Simulation summary

KLa4SiTe4 (R-3m) by r²SCAN => G 23 GPa, elastic modulus 58 GPa
HgAl₂O₄ (Fd3̄m) by r2SCAN+rVV10, averaged at 300 K => average hole effective mass 1.15 mₑ
Cs2SnGeBr6 (R3) by r2SCAN+rVV10 => atomic volume 36.2 Å3/atom
Ba₃O₂(O₂) (Cmcm) by HSE06 => theoretical electronic band gap 3.16 eV